compound	symmetry	case	method	density of electronic states g(E) within roughly 0.2 eV on either side of the Fermi level [states/eV per atom]
NbWS3Te	P3m1, no. 156	on the lattice of NbVS3Te	PBE+D3(BJ)	0.468